We ran AM05 on AlNbO4 [Pnc2] (-2.25% biaxial strain in the (100) plane) (remark: without LO-TO splitting) and found that its maximum zone-center phonon frequency (no LO-TO splitting) is 906 cm⁻¹. When PbLaFeTiO6 [F-43m] is calculated with MACE-MPA-0 (machine-learned potential) (remark: without LO-TO splitting), the maximum zone-center phonon frequency (no LO-TO splitting) is 574 cm⁻¹. We ran MACE-MPA-0 (machine-learned potential) on Pb2CGe [P3m1] (remark: without LO-TO splitting) and found that its maximum zone-center phonon frequency (no LO-TO splitting) is 443 cm⁻¹. We ran MACE-MPA-0 (machine-learned potential) on La2NiP2Se [P-6m2] (remark: without LO-TO splitting) and found that its maximum zone-center phonon frequency (no LO-TO splitting) is 425 cm⁻¹.